DFT results

Calculations on OsRu<sub>3</sub>Si<sub>4</sub> (R-3m, No. 166) with r2SCAN yield a shear elastic modulus of 120 GPa and a modulus of elasticity in tension of 317 GPa. With r2SCAN, we obtain for LaPtSi<sub>2</sub> (Cmcm, No. 63) a shear elastic modulus of 65 GPa and a modulus of elasticity in tension of 166 GPa.